With B2GP-PLYP-D3(BJ)//ωB97X-D3(BJ), we obtain for the gas-phase dissociative electron attachment e⁻ + SnCl2(OH2) → SnCl(OH2) + Cl⁻ (remark: not checked against measurements) a thermochemical onset at 0 K of 0.63 eV.
Calculations on the gas-phase dissociation Ti(SMe)4⁻ → Ti(SMe)3⁻ (rearranged) + SMe with ωB97M-V//ωB97X-D3(BJ) (remark: not checked against measurements; far from the other functionals) yield a dissociation energy at 0 K of 3.48 eV.
With r²SCAN+rVV10, we obtain for aminated monoclinic HfO2(001), with 3.8 bridging NH2 and 3.8 bridging OH per nm², after adsorbing 5.7 HCl per nm² (1.05 nm² cell) (remark: a rebuilt layer, which a real surface needn't reach; from a provisional projection; the starting surface has a lower form) an avg. ICOHP (N–Hf back bonds, intact), before modification, surface N binding 1 added H of -4.45 eV and a mean ICOHP of the intact N–Hf back bonds after modification, for surface N bonded to 1 added H of -3.23 eV.
Calculations on the etch step (*Si)3Si• + Br2(g) → (*Si)3SiBr + Br(g) (the dangling bond taking Br from Br2) on Si(111), with one H on each top Si atom (1.15 nm² cell) with rev-vdW-DF2//r²SCAN+rVV10 (remark: not checked against measurements; without the halogen atom's spin-orbit coupling) yield a reaction energy from separated reactants to separated products of -1.35 eV and a reaction energy ΔEr (free reactants to adsorbed products, desorption excluded) of -1.94 eV.
With rev-vdW-DF2//r²SCAN+rVV10, we obtain for SiMe2(NMe2)2 adsorbed on bare Si0.5Ge0.5(100), with buckled dimers (p(2×2)) (coverage 0.82 per nm², reacted: split into SiC4H12N (on Ge and Si) and C2H6N (on Si), 1 Si-N bond opened) (remark: the same calculation in r2SCAN+rVV10 missed its lab check; one random arrangement of the alloy; other products may be lower) a reactive adsorption energy relative to the gas-phase molecule (negative = exothermic) of -2.25 eV.
With HSE06+rVV10 on r²SCAN+rVV10 geometries, we obtain for single Fe atom on suspended single-layer 1T-HfS₂ with one V_S in the top face (remark: the same calculation in r2SCAN+rVV10 missed its lab check) a binding energy at the global-minimum site with respect to the free atom, positive if bound of 2.90 eV, a saddle-point energy for passing through, measured from the free-atom limit of -1.14 eV, an energy at the most stable site relative to an adatom on the pristine sheet of -0.21 eV and an energy difference between the penetration transition state and an adatom on the pristine sheet, positive if the transition state is higher of 1.55 eV.
Calculations on gaseous Zn(NHMe)2 (name: bis(methylamido)zinc) with ωB97M-V//ωB97X-D3(BJ) yield a N 2p character of the orbital vacated on vertical ionization of 83 %, a H 1s character of the orbital vacated on vertical ionization of 11 % and an RMS radius of the orbital vacated by vertical ionization of 1.4 Å.
Calculations on dissociative ionization of gaseous NiOF into NiF + O⁺ + 2 e⁻ by electron impact with r²SCAN-D4//ωB97X-D3(BJ) (remark: not checked against measurements; an electronic state is unsure) yield a thermochemical onset at 0 K of 18.31 eV.
With LC-ωPBE-D3(BJ)/SMD//B3LYP-D4 with no outer waters, we obtain for the reaction of [Cu(C₂H₃N₃)(H₂O)₅]²⁺ with C₂H₃N₃ in water to give [Cu(C₂H₃N₃)₂(H₂O)₃]²⁺ and 2 H₂O (ligand, in any protonation state: 1,2,4-triazole) (remark: the same calculation in ωB97M-V/SMD missed its lab check; the method's mean absolute error on like measurements is 8.8 log units) a log K for binding at 25 °C of 4.7.
Calculations on Ni substituting for Al at the (101)[010] symmetric tilt grain boundary in θ-CuAl2 (one solute atom per 0.92 nm²) with r²SCAN (remark: not checked against measurements; a lower structure of the clean boundary exists) yield a solute segregation energy to the energetically preferred site from a substitutional site in bulk CuAl₂ (negative if bound) of -0.85 eV.
Calculations on the aqueous oxidation of the Si-H bond of SiH(SiH3)2-H (a cluster model of silicon) by H2O2 with NH3 (3 further explicit waters, etchant at 1 mol/L, its parts already together, an alternative to the lowest path found, one-step oxidation) with r²SCAN-D4/SMD//B3LYP-D4 (remark: this method missed its lab check) yield a ΔG‡ at 25 °C (maximum rise in G from the reactants or any prior minimum) of 65.2 kJ mol⁻¹.
With PBE0-D3(BJ) on r²SCAN+rVV10 geometries, we obtain for the reaction Hf-O + H2 → Hf-H + H-O of one molecule with one Hf-O bond in non-crystalline HfSiO₄ (for cleavage of one 1.94 Å bond chosen for its low transition- and final-state energies, with attack on Hf bound to 7 O and the leaving O bridging 2 Hf at 122°) (remark: barely checked against measurements; a learned potential made the glass; other bonds change too; probably about 0.2 eV too low, to judge by coupled cluster on molecules; the search is unsure in glasses with a metal; the attacked bond doesn't fully break) a transition state energy ETS (referenced to the free gas and pristine glass) of 0.98 eV and an E_act with respect to the molecule's most favorable state next to the bond of 0.63 eV.